First-principles data

With GGA-PBE, we obtain for a (010)-oriented slab of ordered Sc0.5In0.5N (~8 Å slab cut parallel to {110} of the cubic parent structure, with Ga occupying the outermost Sc sites) a density of states within about 0.2 eV of the Fermi energy of 0.231 states/eV per atom.
With GGA-PBEsol, we obtain for ordered NiGe0.5Si0.5(010) (Pmc2_1, #26) (film thickness 5.8 Å) a density of states within about 0.2 eV of the Fermi energy of 0.648 states/eV per atom.
With LDA, we obtain for CoNiSi(100) (Pnma, #62) (film thickness 9.8 Å) a density of states within about 0.2 eV of the Fermi energy of 0.932 states/eV per atom.
With GGA-PBE, we obtain for YbTlSSe (R3m, #160) (remark: doubtful) a density of states within about 0.2 eV of the Fermi energy of 0.648 states/eV per atom and an avg. Fermi velocity v_F of 2.730 10⁵ m/s.
With GGA-PBE, we obtain for Fe (Fm-3m, #225) (remark: doubtful) a density of states within about 0.2 eV of the Fermi energy of 1.644 states/eV per atom, an avg. Fermi velocity v_F of 3.704 10⁵ m/s and a highest spin moment of any atom of 0.081 μB. As measured, Fe (fcc, Fm-3m) has an ordered moment of 0.7 μB (for Fe, metastable fcc phase).
With WC, we obtain for ZrCuSiAs(100) (P4/nmm, #129) (film thickness 5.5 Å) a density of states within about 0.2 eV of the Fermi energy of 0.602 states/eV per atom.
With GGA-PBE, we obtain for Hf2Pd(110) (I4/mmm, #139) (film thickness 11.5 Å) a density of states within about 0.2 eV of the Fermi energy of 0.781 states/eV per atom.
With GGA-PBEsol, we obtain for CoMoGe2(100) (P2_1, #4) (film thickness 4.8 Å) a density of states within about 0.2 eV of the Fermi energy of 1.043 states/eV per atom.
Calculations on ordered Si1.5Ge0.5C(100) (I-4m2, #119) (film thickness 8.2 Å) with LDA yield a density of states within about 0.2 eV of the Fermi energy of 0.181 states/eV per atom.
Calculations on Ru with r2SCAN+rVV10 yield a density of states within about 0.2 eV of the Fermi energy of 0.745 states/eV per atom and an avg. Fermi velocity v_F of 7.197 10⁵ m/s.
With LDA, we obtain for Cu3Au-type Cu3Pt(111) (film thickness 8.6 Å) a density of states within about 0.2 eV of the Fermi energy of 0.353 states/eV per atom.
Calculations on a (100) film of VO2 (about 11 Å thick, with Se for the outermost O) with LDA yield a density of states within about 0.2 eV of the Fermi energy of 0.658 states/eV per atom and a degree of spin polarisation around E_F of 23.15 %.
With GGA-PBE, we obtain for TaSi(0001) (P6_3/mmc, #194) (film thickness 4.9 Å) (remark: doubtful) a density of states within about 0.2 eV of the Fermi energy of 0.939 states/eV per atom.
Calculations on a (110)-oriented slab of TiO2 (~10 Å thick, outermost O replaced by S) with r²SCAN yield a density of states within about 0.2 eV of the Fermi energy of 0.120 states/eV per atom, a degree of spin polarisation around E_F of 34.06 % and a highest spin moment of any atom of 0.217 μB.
With GGA-PBE, we obtain for RuCo2(0001) (P-3m1, #164) (film thickness 6.2 Å) (remark: doubtful) a density of states within about 0.2 eV of the Fermi energy of 1.671 states/eV per atom.
With GGA-PBE, we obtain for the (0001) surface of D024 HfPd3 (P63/mmc) (20.9 Å film) a density of states within about 0.2 eV of the Fermi energy of 0.144 states/eV per atom.
Calculations on AgAl(10-10) (P-3m1, #164) (film thickness 10.3 Å) with WC (remark: doubtful) yield a density of states within about 0.2 eV of the Fermi energy of 0.390 states/eV per atom.
Calculations on the (110) surface of Ti (Fm-3m) (4.3 Å film) with r²SCAN yield a density of states within about 0.2 eV of the Fermi energy of 0.943 states/eV per atom.
With GGA-PBE, we obtain for RuNiGaAl(110) (P4mm, #99) (film thickness 6.3 Å) a density of states within about 0.2 eV of the Fermi energy of 0.527 states/eV per atom.
Calculations on the (010) surface of Ca2WN2 (C2/m) (7.8 Å film) with GGA-PBE yield a density of states within about 0.2 eV of the Fermi energy of 0.444 states/eV per atom.
With GGA-PBE, we obtain for TiRuO4 (Cmmm, #65) a density of states within about 0.2 eV of the Fermi energy of 0.548 states/eV per atom, a degree of spin polarisation around E_F of -39.83 % and a highest spin moment of any atom of 0.798 μB.
With GGA-PBEsol, we obtain for Ru2HgSi (P4/mmm, #123) a density of states within about 0.2 eV of the Fermi energy of 1.068 states/eV per atom and an avg. Fermi velocity v_F of 3.161 10⁵ m/s.
Calculations on a sheet of HfTe2 (P-3m1) (1 layer) with r²SCAN yield a density of states within about 0.2 eV of the Fermi energy of 0.226 states/eV per atom.
Calculations on VSnSe4 (P2/m) with r²SCAN yield a density of states within about 0.2 eV of the Fermi energy of 0.547 states/eV per atom, a degree of spin polarisation around E_F of 56.64 % and a highest spin moment of any atom of 1.403 μB.